Compound  Symmetry  System  Functional  Remark  Result
MgZr4In5  P4/mmm  -  LAK  doubtful: it includes the strain energy of another functional's geometry  formation energy -0.3 eV/atom
manganese sulfide (MnS)  P4_2/mnm, No. 136  at 7.5 GPa  DFT-r2SCAN  -  magnetic moment 0.0 μB/atom
PtPdSe2O6  P-1, No. 2  -1% uniaxial strain along [001]  r2SCAN+rVV10  -  electron effective mass 1.50 m_e
Mo3WSe3Te5  P3m1, No. 156  -  rev-vdW-DF2  -  lattice constant a 3.448 Å; lattice constant c 27.37 Å; density 7.937 g/cm³; mean distance to the nearest neighbour 2.643 Å